Calculated properties

[r²SCAN+rVV10] monoclinic La₄N₃ (space group C2/m), (101) surface plane: surface energy = 0.77 J/m2
[DFT-r2SCAN] hexagonal CaYIn (space group P6₃/mmc), (101̄2) surface plane: surface energy = 0.92 J/m2